Calculations on Cd4HgS5 (#156) (-0.8% uniaxial strain along [0001]) with DFT-PBEsol yield an average lateral strain of 0.266 %.

Calculations on YCuCoP2 (#119) (-1.5% uniaxial strain along [001]) with DFT-PBE yield an average lateral strain of 0.480 %.

With DFT-PBEsol, we obtain for CdHgSSe (R3m) (+2.4% uniaxial strain along [0001]) an average lateral strain of -0.740 %.

Calculations on GaAlSb2 (#156) (+1% uniaxial strain along [1-100]) with DFT (LDA) yield an average lateral strain of -0.237 %.